compound, space group, theory, calculated G0W0 band gap [eV], measured
gallium sesquisulfide (Ga2S3), R-3m, G0W0@r2SCAN, 1.15, "Ga2S3 (α): band gap = 3.42 eV (77 K, transmission and reflectivity)"
F2MoO4Sn, P-1, G0W0@r2SCAN, 4.85, -
NaSi2(AsO4)3, R-3, G0W0@r2SCAN, 7.08, -
zirconium tungstate (ZrW2O8), C2, G0W0@r2SCAN, 3.11, ZrW2O8 (P213): band gap = 4.0 eV (powder)